Simulation summary

With PBEsol+SOC, we obtain for TiIrCoPt in F-43m a near-Fermi-level density of states (DOS, window half-width ≈ 0.2 eV) of 1.442 states/eV per atom, a largest local spin magnetic moment μ_spin of 1.309 Bohr magnetons and a maximum absolute local orbital moment of 0.061 Bohr magnetons.